{"formula": "Ge5KY4", "sg": "No. 63", "xc": "r²SCAN", "bulk modulus K [GPa]": 49}
{"formula": "Cd21Li2PbSe24", "sg": "No. 146", "xc": "r2SCAN+rVV10", "D_calc [g/cm3]": 5.50, "energy above the convex hull of competing phases [meV atom⁻¹]": 32, "cohesive energy per atom [eV/atom]": 2.79}
{"formula": "BiNa2NbO6", "sg": "No. 146", "xc": "r²SCAN", "formation energy from the elements [eV/atom]": -2.0}
{"formula": "Ru3Ta(0001)", "sg": "No. 187", "xc": "r²SCAN", "r2SCAN molecular adsorption energy of H2O [eV]": -0.51}
{"formula": "Cs4Cu2Ga2Li4S3Se5", "sg": "No. 5", "xc": "r²SCAN", "cell volume per atom [Å³ per atom]": 25}
{"formula": "AlFO4Sr3", "sg": "No. 140", "case": "helium in an interstitial position", "xc": "r²SCAN", "remark": "in a cell of 18 atoms", "E_b of one added He atom [eV]": -1.39, "effective volume of one added helium atom [Å^3]": 10.1}
{"formula": "BaO4SrTi", "sg": "No. 19", "case": "spin-unpolarized", "xc": "r²SCAN", "cell volume per atom [Å³ per atom]": 16}
{"formula": "BrI4NaSn2(010)", "sg": "No. 63", "xc": "r²SCAN", "E_surf [J/m^2]": 0.1}
{"formula": "gamma-iron(III) oxyhydroxide", "sg": "No. 36", "case": "element: Li", "xc": "r2SCAN+U", "avg. E_bind per interstitial Li atom [eV]": 1.86, "average lithium insertion voltage [V]": 1.86, "volumetric swelling on lithium uptake [%]": 3.9, "lithium uptake in atoms per formula unit": 0.5, "energy of the Li-filled structure relative to competing phases [meV atom⁻¹]": 54}
{"formula": "Al2Ni9O12(112)", "sg": "No. 12", "xc": "r2SCAN+U", "E_surf [J/m^2]": 1.6}
{"formula": "Sc2HfPb2N2", "sg": "P-3m1", "case": "(0001) surface", "xc": "r²SCAN", "E_surf [J/m^2]": 0.2}
{"formula": "Co3Si4V", "sg": "No. 146", "xc": "r²SCAN", "net spin moment [Bohr magnetons per atom]": 0.0}